crystal & symmetry & theory & modulus of rigidity [GPa] & Young's modulus E [GPa] \\
\hline
Hf$_{2}$N$_{2}$Te & P$\bar{3}$m1, no. 164 & r²SCAN+rVV10 & 80 & 206 \\
Al$_{7}$LiAs$_{6}$S$_{2}$ & P$\bar{4}$m2, no. 115 & r²SCAN+rVV10 & 38 & 96 \\
Cu$_{4}$Ni$_{7}$Si & Pmmm, no. 47 & DFT-r2SCAN & 81 & 215 \\
ramsdellite MnO2 & Pnma & r²SCAN+U & 83 & 211 \\
Ag$_{3}$SbSe$_{2}$S$_{2}$ & C2, no. 5 & r²SCAN+rVV10 & 12 & 33 \\
half-Heusler PdYSb & - & DFT-r2SCAN & 48 & 123 \\
AgHgBF$_{10}$ & R$\bar{3}$, no. 148 & r²SCAN+rVV10 & 9 & 24 \\
CuLu$_{3}$O$_{6}$ & P$\bar{1}$, no. 2 & r²SCAN+U & 76 & 197 \\
Mg15Hf16WN32 & Pmm2 & DFT-r2SCAN & 161 & 385 \\
Re$_{2}$TiNi$_{2}$TeO$_{14}$ & R3, no. 146 & r²SCAN+U+rVV10 & 34 & 84 \\
BaTh2W6Si6C3 & Cmmm & DFT-r2SCAN & 122 & 302 \\
Al$_{2}$Cd$_{2}$Te$_{5}$ & C2, no. 5 & r²SCAN+rVV10 & 16 & 41 \\